tetragonal lanthanum iridium silicide LaIrSi (space group P4/nmm, #129) | DFT-r2SCAN | Si 3p PDOS per atom integrated over occupied states 2.7 | band center ε_3p − E$_{VBM}$ of occupied Si states -3.73 eV